First-principles data

PBEsol+U run on orthorhombic Ca₂CuO₃ [Immm] finished: static dielectric constant = 15.8
HSE06+SOC run on tetragonal Al₂CS [P4̄m2], electron carriers finished: (PF/τ)_max (300 K) = 2.1 ×10¹⁰ W/(m K² s), (PF/τ)_max (600 K) = 5.9 ×10¹⁰ W/(m K² s), (PF/τ)_max (900 K) = 11 ×10¹⁰ W/(m K² s)
DFT (r2SCAN) run on cubic KPdF₃ [Pm3̄m] (remark: has imaginary modes; without LO-TO splitting) finished: ω_max(Γ) = 463 1/cm
HSE06+SOC run on tetragonal Ag₂HgGeS₄ [I4̄2m] finished: thermopower S (undoped, a direction, 900 K) = -491 μV/K, undoped thermopower at 900 K with ∇T along c = -480 μV/K
HSE06+SOC run on monoclinic Li₃Sc(BO₃)₂ [P2₁/c], electron carriers finished: S at carrier concentration 1e+18 cm⁻³ and T = 600 K = -721 μV/K, S at carrier concentration 1e+19 cm⁻³ and T = 600 K = -523 μV/K, S at carrier concentration 1e+20 cm⁻³ and T = 600 K = -328 μV/K, S at carrier concentration 1e+21 cm⁻³ and T = 600 K = -151 μV/K
r2SCAN and PBEsol+U run on L21 Fe₂CrSi finished: optical dielectric constant = 30.2, ε_ionic = 27.2, optical refractive index = 5.50, refractive index anisotropy (Δn) = 0.000, normal-incidence reflectivity from ε_∞ = 0.479, electronic polarizability = 9.29 Å³ per formula unit
r2SCAN+rVV10 run on orthorhombic Ba₂YInS₅ [Cmc2₁] finished: gravimetric heat capacity at constant volume (298 K) = 0.328 J/g·K
r2SCAN+rVV10 and r2SCAN run on Zn(IO3)(OH) [Cc] finished: centre wavenumber of the strongest Raman band = 801 1/cm, area % of the strongest Raman peak = 23, scattering efficiency of the strongest Raman-active phonon = 380 ×10⁻⁹ per cm per sr, Raman efficiency (total) = 1700 ×10⁻⁹ per cm per sr, orientationally averaged clamped-ion permittivity = 3.34